With r²SCAN, we obtain for hexagonal yttrium disilicide (101̄1) a surface energy of 0.61 J/m2.

With GGA-PBEsol, we obtain for the (21̄1̄3) surface plane of rhombohedral platinum zinc silicide (Pt₄ZnSi₃) in R3, #146 a surface energy of 1.16 J/m2.

With r²SCAN, we obtain for the (101) surface plane of orthorhombic calcium iron nitride (Ca₆FeN₅) in Pnma, #62 a surface energy of 0.84 J/m2.

Calculations on trigonal WMo₃As₈Te₈ (101̄3) in P3m1, #156 with r²SCAN+rVV10 (remark: may be polar) yield a surface energy of 0.62 J/m2.

Calculations on the (100) surface of VFe3 in Fm-3m with r²SCAN yield a surface energy of 2.84 J/m2.

Calculations on rhombohedral SiS₂F₁₂ (011̄8) in R3̄m, #166 with r²SCAN+rVV10 (remark: perhaps lowered by a distortion) yield a surface energy of 0.15 J/m2.

Calculations on the (010) surface plane of orthorhombic scandium indium telluride (ScInTe₃) in Cmc2₁, #36 with r²SCAN+rVV10 yield a surface energy of 0.13 J/m2.

With r²SCAN, we obtain for the (100) surface plane of tetragonal lanthanum gold telluride (La₅AuTe₄) in I4/m, #87 a surface energy of 0.67 J/m2.

With r²SCAN, we obtain for the (001) surface plane of tetragonal barium iridium silicide (BaIrSi₃) in I4mm, #107 a surface energy of 1.08 J/m2.

Calculations on trigonal zinc titanium nitride (011̄1) in P3m1, #156 with GGA-PBEsol (remark: may be polar) yield a surface energy of 1.31 J/m2.

Calculations on the (100) surface of TiV2Cu in P4/nmm with r²SCAN yield a surface energy of 2.18 J/m2.

Calculations on the (001) surface plane of tetragonal Ti₂FeNiSn₂ intermetallic in P4̄m2, #115 with r²SCAN yield a surface energy of 1.70 J/m2.

With r²SCAN, we obtain for the (201̄) surface plane of monoclinic Zr₅Mo intermetallic in C2/m, #12 a surface energy of 1.71 J/m2.

With r²SCAN, we obtain for the (010) surface plane of orthorhombic Nb₂CuZn₃Ga₂ intermetallic in Fmmm, #69 a surface energy of 1.86 J/m2.

Calculations on the (21-30) surface of SiB in P63/mmc with r²SCAN (remark: perhaps lowered by a distortion) yield a surface energy of 0.13 J/m2.

With r²SCAN, we obtain for the (100) surface of PaOs3B in Pm-3m a surface energy of 2.70 J/m2.

With r²SCAN, we obtain for the (131) surface plane of monoclinic calcium yttrium carbide (Ca₂YC₆) in C2/m, #12 a surface energy of 0.56 J/m2.

Calculations on the (10-11) surface of Ga2OF4 in P-3c1 with r²SCAN yield a surface energy of 0.90 J/m2.

With r²SCAN+rVV10, we obtain for the (0001) surface plane of hexagonal potassium beryllium arsenide (KBeAs) in P6₃/mmc, #194 (remark: may be polar) a surface energy of 1.14 J/m2.

With r²SCAN+rVV10, we obtain for the (10-11) surface of TlHg3Cd3SnAs3Se12 in R3 a surface energy of 0.42 J/m2.

With r²SCAN, we obtain for monoclinic Th₄TiGe₄MoN₁₄ (221̄) in Cm, #8 a surface energy of 1.42 J/m2.

Calculations on trigonal rubidium tellurite (112̄2) in P3̄, #147 with r²SCAN (remark: perhaps lowered by a distortion) yield a surface energy of 0.26 J/m2.

With r²SCAN, we obtain for the (001) surface plane of orthorhombic Pd₂AgAu₂ intermetallic in Cmmm, #65 a surface energy of 1.37 J/m2.

With r²SCAN, we obtain for the (101) surface plane of orthorhombic silver indium aluminum telluride (Ag₂InAlTe₄) in P222₁, #17 a surface energy of 0.31 J/m2.